Computed values

[r2SCAN meta-GGA] triclinic Cs₂Li₂SiO₄ (P1̄, No. 2), -3.6% biaxial strain in the (100) plane, other dimensions held: theoretical electronic band gap = 4.90 eV
[HSE06@PBE] In3GaSe4 (P3m1), +2.4% uniaxial strain along [1-100], other dimensions held: theoretical electronic band gap = 0.72 eV
[PET-MAD-S 1.6 (machine-learned potential)] rhombohedral Mg₂Cd₂SeTe₃ (R3m, No. 160): E_f = -0.88 eV/atom
[DFT (PBE)] CrCTe (Pmn21), -2% biaxial strain in the (010) plane: density of electronic states g(E) within roughly 0.2 eV on either side of the Fermi level = 0.412 states/eV per atom, near-E_F spin polarization = 55.66 %, largest atomic spin magnetic moment = 2.340 μB, strain energy per atom = 9.767 meV atom⁻¹, mean in-plane stress σ_∥ (positive = tensile) = -4.917 GPa
[DFT (PBE)] Cs4GaNbBr12 (R-3m), -0.5% uniaxial strain along [1-100]: ⟨ε_⊥⟩ = 0.154 %
[DFT (PBE)] rhombohedral RuCo₃Si₄ (R3, No. 146), +4.5% biaxial strain in the (10-10) plane: total magnetic moment per atom = 0.13 μ_B/atom
[DFT (PBE)] hexagonal ScTe (P6₃/mmc, No. 194): density of electronic states g(E) within roughly 0.2 eV on either side of the Fermi level = 0.532 states/eV per atom
[DFT (PBE)] tetragonal SrGaSO₂ (P4/mmm, No. 123): theoretical electronic band gap = 0.00 eV
[r2SCAN+D4] Cd4Se3S (P-43m): V/N = 27.8 Å^3/atom
[DFT (PBE)] rhombohedral MgHgS₂ (R3m, No. 160), on the lattice of MgCdS2: ⟨d_NN⟩ = 2.484 angstrom, mean distance d_avg of the 4 nearest atoms from the Hg site = 2.563 angstrom
[optB88-vdW] trigonal PtTe₂ (P3̄m1, No. 164) (remark: doubtful): mean Fermi speed = 5.131 10⁵ m/s
[DFT-LDA] trigonal In₃B₃N₄P₂ (P3m1, No. 156): density of electronic states g(E) within roughly 0.4 eV on either side of the Fermi level = 0.286 states/eV per atom
[PET-OMat-S (machine-learned potential)] cubic V₆GaPb (Pm3̄, No. 200): compression modulus = 139 GPa
[DFT (PBE)] cubic Ni₂₁Ga₂B₆ (Fm3̄m, No. 225): V/N = 9.9 Å^3/atom
[DFT-LDA] rhombohedral InAlMgO₄ (R3m, No. 160), +1.5% shear strain between [11-20] and [0001]: theoretical electronic band gap = 2.69 eV
[r2SCAN meta-GGA] rhombohedral TiNbRu₄Al₂ (R3̄m, No. 166): E_f = -0.80 eV/atom